ReMoS4 (space group P-6m2, No. 187) / DFT (PBE) / density of states within about 0.2 eV of the Fermi level: 0.567 states/eV per atom
rock-salt InN (space group Fm-3m) / DFT (PBEsol) / shear modulus (Hill average): 104.7 GPa / Young's modulus (Hill average): 263.0 GPa / energy relative to the wurtzite structure: 167.4 meV/atom / Poisson's ratio (Hill average): 0.256 / longitudinal speed of sound in a polycrystal: 6.105 km/s / transverse speed of sound in a polycrystal: 3.497 km/s
Cu3Sr2O4Br2 (space group I4/mmm, No. 139), under uniaxial strain of +1% in the [001] direction, other dimensions fixed / r2SCAN meta-GGA / density of states within about 0.4 eV of the Fermi level: 0.178 states/eV per atom / spin polarisation near the Fermi level: 15.27 % / largest spin moment on one atom: 0.622 μB
Zn5S2Se2Te (space group I-4m2, No. 119) / r2SCAN meta-GGA / electron effective mass: 0.14 m_e
tetragonal silver indium sulfide / HSE06@PBE / theoretical band gap: 1.36 eV [experimental value: band gap 1.87 eV (tetragonal chalcopyrite)]
PtTe (space group P6_3/mmc, No. 194) / DFT (PBEsol) / density of states within about 0.2 eV of the Fermi level: 0.558 states/eV per atom / mean Fermi velocity: 6.543 10⁵ m/s
Zr2SrBaO6 (space group Pmm2, No. 25), ε_biax = +0.75% in the (001) plane / MACE-MPA-0 (machine-learned potential) / volume: 15.3 Å³/atom
PdPtGeSi (space group Pm, No. 6), ε_biax = +2% in the (010) plane / DFT (PBEsol) / longest distance from Pd to its first shell of neighbours: 3.111 Å / strain normal to the (010) plane: -2.896 %
ReO3-type tungsten trioxide, ε_biax = +1.6% in the (111) plane / DFT (PBE) / energy relative to the unstrained cell: 6.247 meV/atom / mean in-plane stress, positive in tension: 4.625 GPa
Bi6Cd4ICl (space group C2, No. 5) / r2SCAN meta-GGA / electron effective mass: 0.26 m_e
AlIn2As3 (space group P3m1, No. 156) / DFT (PBEsol) / volume: 26.4 Å³/atom
CsLaNb2O7 (space group P4/mmm), -1% uniaxial strain along [100] / r2SCAN meta-GGA / theoretical band gap: 2.02 eV